DFT results

compound; case; theory; remark; isotropic ⁵¹V hyperfine coupling a [MHz]; axial ⁵¹V hyperfine coupling b (A∥ = a + 2b) [MHz]
corundum (aluminum oxide); vanadium-for-aluminum substitution, charge -1, spin 3/2, about C3 symmetry, nucleus: V with 6 O at 2.03 to 2.08 Å, part of the defect and with the most spin; r²SCAN on HSE06 geometries; "transition-metal guests' couplings missed their lab check; the orbital term is left out, and may be large"; -105; 0.67
tetragonal rutile stannic oxide; vanadium-for-tin substitution, charge 0, spin 1/2, about D2h symmetry, nucleus: V with 6 O at 1.95 to 1.97 Å, part of the defect and with the most spin; DD-PBE0 on HSE06 geometries; "transition-metal guests' couplings missed their lab check; the orbital term is left out, and may be large"; -113; -109